MnFeH4 (space group #1) by HSE06 => calculated lowest direct bandgap 3.03 eV
Zr3Ge2 (space group P4/mbm), dilute Cu solute by r²SCAN => Cu solution energy E_sol 0.61 eV, enthalpy of dissolution per Cu atom at saturation 0.69 eV, relaxation volume of the Cu solute -1.5 Å³, enthalpy of solution at saturation relative to that from the pure element 0.07 eV
Y2CdSe4 (space group Imma), (110) surface by r2SCAN+rVV10 => surface energy per unit area 0.49 J m-2
KLiSi10O21 (space group #13) by r²SCAN => theoretical density 2.49 g/cm³, energy relative to competing phases 39 meV atom⁻¹, cohesive energy 6.22 eV per atom
SiC (space group #166) by r²SCAN => theoretical density 3.18 g/cm³, energy relative to competing phases 81 meV atom⁻¹, cohesive energy 6.36 eV per atom [lab value: SiC (6H, P63mc): density 3.22 g/cm³ (ceramic, commercial pressure-densified, proprietary additives); SiC (phase not stated): cohesive energy 1230 kJ/mol]
Bi10Ge4O23 (space group #1) by HSEsol => magnetic moment per atom 0.00 μB per atom
TlCu12In6Al5S24 (space group #1) by r2SCANh => magnetic moment per atom 0.00 μB per atom
In2S3 (space group #206) by a learned potential, on slabs that it relaxed and DFT didn't => ⟨γ⟩_Wulff (MLIP-relaxed slabs, not DFT-relaxed) 0.45 J m-2, surface area share of the dominant form in the equilibrium morphology (slabs relaxed by ML potential, not DFT) 98 %, flatness of the Wulff construction from slabs optimized with a machine-learned interatomic potential and not with DFT 1, Wulff shape elongation (MLIP-relaxed slabs, no DFT relaxation) 1, Wulff particle sphericity Ψ (surface slabs relaxed by a machine-learning force field, not DFT) 0.86
Mg8MoCd7Sn16As32 (space group P-4), (110) surface by r2SCAN+rVV10 => surface energy per unit area 0.71 J m-2
SnSO4 (space group #62) by HSE06 => calculated energy band gap 5.27 eV
K8Hg2In5VTe16 (space group #35) by r2SCAN+rVV10 => formation energy -0.77 eV per atom
BaMg3Ga2Ge2O10Cl2 (space group #11) by HSE06 => calculated energy band gap 5.61 eV
Lu2ZrO5 (space group #63), neutral Lu-site vacancy, Lu-rich growth conditions by r²SCAN => formation energy E_f 13.62 eV
CsBO2 (space group R-3c) by r2SCAN+rVV10 => Wulff shape elongation 1, Wulff shape flatness 1.65, dominant facet family's share of the equilibrium crystal shape (ECS) area 45 %, Wulff-averaged surface energy 0.35 J m-2, formation energy of a 5 nm nanoparticle -2.417 eV per atom, sphericity (Wulff construction) 0.90
Na3AgGeNb2TeO12 (space group #5) by r²SCAN => B0 110 GPa
CuCdAlTe3(51-2) (space group #8) by r2SCAN+rVV10 => surface energy per unit area 0.47 J m-2
ZrVC2(10-11) (space group #194) by r²SCAN => surface energy per unit area 2.33 J m-2
Na2HI (space group #152), ISPIN = 1 by r2SCAN+rVV10 => formation energy -0.84 eV per atom
Ta7Sb2Se (space group #25) by r²SCAN => shear modulus 51 GPa, modulus of elasticity in tension 122 GPa
Pt27Cu5 (space group #123) by r²SCAN => formation energy -0.10 eV per atom
Zn6Ga2O9 (space group #162) by r²SCAN => volume per atom 10.0 A^3/atom
ScHf5Pd16Si7 (space group #123) by r²SCAN => theoretical density 10.59 g/cm³, energy relative to competing phases 57 meV atom⁻¹, cohesive energy 5.45 eV per atom, D(EF) 0.39 per eV per atom
GaMo3Te3 (space group #176) by r²SCAN => dominant facet family's share of the equilibrium crystal shape (ECS) area 96 %, Wulff shape flatness 1
AlGeTe(0001) (space group #166) by r2SCAN+rVV10 => E_vac − E_VBM 5.02 eV